Within r2SCAN, a (211)-oriented surface of cubic Mg$_{3}$Co$_{2}$ intermetallic (P4$_{1}$32) is found to have a surface energy of 1.20 J/m2.
A (20$\bar{1}$)-oriented surface of triclinic bismuth ruthenium oxide Bi$_{6}$RuO$_{12}$ (P$\bar{1}$) was studied in r2SCAN, where its surface energy equals 0.45 J/m2.